In3GaP4 (R-3m), at 3 GPa by HSE06 (remark: doubtful) -> density of states within about 0.2 eV of the Fermi level 0.352 states/eV per atom
InGaB4As6 (Cm), -2% uniaxial strain along [001] by HSE06 -> volume 16.7 Å³/atom